Computed values

| Formula | Theory | Remark | Result |
|---|---|---|---|
| R-3m Bi2Te2S(0001) with a P-62m Pt2Ge(10-10) overlayer | r²SCAN+rVV10 | - | shortest nearest-neighbor distance across the interface 2.61 angstrom; interface dipole potential step ΔV 0.599 eV |
| Fd-3m La2Zr2O7(110) with a Fm-3m Rh(110) overlayer | r²SCAN+rVV10 | - | shortest nearest-neighbor distance across the interface 2.01 angstrom; interface dipole potential step ΔV 1.16 eV |
| Fm-3m Pd(110) on Pm-3m Rb3AuO(110) | r²SCAN+rVV10 | this method failed a lab check: work of separation | work per unit area to separate the interface into two free surfaces 1.39 J/m² |
| vertical WS2/WSeTe heterostructure of monolayers | r²SCAN+rVV10 with HSE06 band edges | this method failed a lab check: barrier for holes | valence band offset ΔE_v (positive if lower in the top layer) 1.14 eV |
| I4/m Nb5Te4(100) with a P4/mmm FeNi(001) overlayer | r²SCAN+rVV10 | - | work per unit area to separate the interface into two free surfaces 1.31 J/m²; shortest nearest-neighbor distance across the interface 2.45 angstrom; ΔΦ (film relative to the substrate) 0.416 eV |
| Fm-3m HfC(100) with a Fm-3m Pt(111) overlayer | r²SCAN+rVV10 | - | work per unit area to separate the interface into two free surfaces 3.55 J/m²; shortest nearest-neighbor distance across the interface 2.08 angstrom; ΔΦ (film relative to the substrate) 1.67 eV |
| Si(001) covered by TiAl | r²SCAN with HSE06 band edges | this method failed a lab check: a barrier's change between two nitrides or other such compounds on Si or Ge | n-type SBH 0.296 eV; p-type SBH 0.823 eV |
| Fm-3m Al(100) on P-3m1 SrMg2Sb2(10-11) | r²SCAN+rVV10 with HSE06 band edges | this method failed a lab check: a barrier's change between two metals on one substrate | n-type SBH 0.824 eV; p-type SBH 0.471 eV |
| P21/c Pb2O3(100)/R3m BaTiO3(11-20) heterostructure | r²SCAN+rVV10 with HSE06 band edges | - | valence band offset ΔE_v (positive if lower in the substrate) 1.30 eV; conduction band offset ΔE_c (positive if lower in the substrate) -0.382 eV |
| Fm-3m NaF(100)/P63mc CdSe(11-20) heterostructure | r²SCAN+rVV10 with HSE06 band edges | - | valence band offset ΔE_v (positive if lower in the substrate) -3.26 eV; conduction band offset ΔE_c (positive if lower in the substrate) 4.11 eV |
| R-3m GaGeTe(0001) with a Pm-3m NbIr3(110) overlayer | r²SCAN+rVV10 | this method failed a lab check: work of separation | work per unit area to separate the interface into two free surfaces 1.47 J/m² |
| P-6m2 NbN(10-10) on Pmmn Cu3Al(100) | r²SCAN+rVV10 | - | work per unit area to separate the interface into two free surfaces 2.07 J/m²; shortest nearest-neighbor distance across the interface 1.94 angstrom; ΔΦ (film relative to the substrate) 0.462 eV |